Simulation summary

formula & system & theory & remark & result \\
\hline
bare Si(100)-p(2×2) surface with asymmetric dimers & one impact of a neutral 50 eV Ar atom, 0° incidence, line of flight 1.31 Å from Si located 0.7 Å under the top and 0.90 Å from Si located 1.4 Å under the top, surface temperature 0 K & r2SCAN molecular dynamics & the slab is thin for this impact; one trajectory, not a mean & max. Ar depth relative to the highest host atom (positive below, negative above) 2.80 Å \\
rearranged form of bare β-Si3N4(0001) & one impact of a neutral 50 eV Ar atom, incident at 30° from the normal, on a line that passes 0.99 Å from N 1.7 Å below the top and 1.98 Å from Si 1.9 Å below the top, slab at 0 K & r2SCAN molecular dynamics & one trajectory, not a mean & max. Ar depth relative to the highest host atom (positive below, negative above) 1.69 Å; r$_{min}$(projectile–N) over the trajectory 1.65 Å; r$_{min}$(projectile–Si) over the trajectory 1.54 Å; energy of the most energetic Si recoil in the target 7.45 eV; energy of the most energetic N recoil in the target 9.65 eV \\